First-principles data

compound & symmetry & system & method & remark & result \\
\hline
CsCl-type InLa & - & geometry optimized at the r²SCAN level & r2SCAN with spin–orbit coupling & the lattice has imaginary phonons at 295 K in one or more functionals & ρ₀λ figure of merit in the constant-mean-free-path approximation 32.5 ×10⁻¹⁶ Ω m² \\
D022 Al$_{3}$Hf & - & TiAl3 prototype, Pearson symbol tI8 & r²SCAN & not checked against measurements & ρλ along the a axis at constant λ 14.8 ×10⁻¹⁶ Ω m²; product of bulk resistivity and electron mean free path for current along c, with constant mean free path 16.0 ×10⁻¹⁶ Ω m²; (ρ₀λ)_avg, average over transport directions, constant mean free path 15.2 ×10⁻¹⁶ Ω m² \\
rock-salt yttrium phosphide & - & geometry optimized at the r²SCAN level & r²SCAN & - & ρ₀λ figure of merit in the constant-mean-free-path approximation 103 ×10⁻¹⁶ Ω m² \\
LaAg2In & Fm-3m & r2SCAN structure & r²SCAN & the lattice has imaginary phonons at 295 K in one or more functionals & ρ₀λ figure of merit in the constant-mean-free-path approximation 19.0 ×10⁻¹⁶ Ω m² \\